Compound, Case, Functional, Remark, Result
"freestanding Hf0.5Zr0.5O2 membrane with (101) faces and 8 cation layers, derived from the polar oIII polymorph (Pca2_1)", "polarization along c, alternating Hf and Zr planes, 1 F⁻ adsorbed on the positive surface and as many H⁺ on the negative surface per 37 Å² cell", r2SCAN+rVV10, not checked against measurements; sensitive to the arrangement of H; the k-mesh can miss a band edge, ionisation energy (polarization's positive face) 6.92 eV; ionisation energy (polarization's negative face) 6.08 eV; electron affinity (polarization's positive face) 2.57 eV; electron affinity (polarization's negative face) 1.73 eV; theoretical band gap (counting any surface states) 4.35 eV
"freestanding ZrO2 membrane with (101) faces and 12 cation layers, derived from the polar oIII polymorph (Pca2_1)", "polar c axis, OH⁻ groups added to the positive face and H⁺ ions to the negative face, 1 of each per 37 Å² surface cell", r2SCAN+rVV10, not checked against measurements; sensitive to the arrangement of H; the k-mesh can miss a band edge, ionisation energy (polarization's positive face) 6.24 eV; ionisation energy (polarization's negative face) 6.03 eV; electron affinity (polarization's positive face) 2.24 eV; electron affinity (polarization's negative face) 2.03 eV; theoretical band gap (counting any surface states) 4.00 eV
a free-standing (100) film of 6 cation layers cut from antipolar orthorhombic (Pbca) HfO2, "indexed on a 10.0 × 5.2 × 5.0 Å cell, with 1 × (O replaced by NH) on each face per 26 Å² cell", r2SCAN+rVV10, the same calculation in HSE06 missed its lab check; sensitive to the arrangement of H; the k-mesh can miss a band edge, "ionisation energy (from the bulk band edge, mean of both faces) 7.12 eV"